Simulation summary

Hf3Co4Ge2Si2 (Immm)
functional: HSE
density of electronic states g(E) within roughly 0.4 eV on either side of the Fermi level: 0.356 states/eV per atom

TiMo5Al2 (R-3m)
functional: r²SCAN
unit-cell parameter a: 4.432 angstrom
lattice parameter c: 21.69 angstrom